First-principles data

Compound & System & Theory & Result \\
\hline
gaseous Se(SiH3)Cl & name: chloro(silyl)selenium & ωB97M-V//ωB97X-D3(BJ) & weight of Se-centered 4p orbitals in the vertical-ionization hole orbital 77 %; weight of Cl-centered 3p orbitals in the vertical-ionization hole orbital 17 %; weight of H-centered 1s orbitals in the vertical-ionization hole orbital 5 %; root-mean-square orbital radius r$_{rms}$ of the electron removed by vertical ionization 1.7 angstrom \\
gaseous SeH(NH2) & name: amidohydridoselenium & ωB97M-V//ωB97X-D3(BJ) & weight of Se-centered 4p orbitals in the vertical-ionization hole orbital 96 %; root-mean-square orbital radius r$_{rms}$ of the electron removed by vertical ionization 1.4 angstrom \\
gaseous SeHEt & name: ethylhydridoselenium & ωB97M-V//ωB97X-D3(BJ) & weight of Se-centered 4p orbitals in the vertical-ionization hole orbital 95 %; root-mean-square orbital radius r$_{rms}$ of the electron removed by vertical ionization 1.5 angstrom \\
gaseous Se(OH)(OMe) & name: hydroxo(methoxo)selenium & ωB97M-V//ωB97X-D3(BJ) & weight of Se-centered 4p orbitals in the vertical-ionization hole orbital 84 %; weight of O-centered 2p orbitals in the vertical-ionization hole orbital 11 %; root-mean-square orbital radius r$_{rms}$ of the electron removed by vertical ionization 1.5 angstrom \\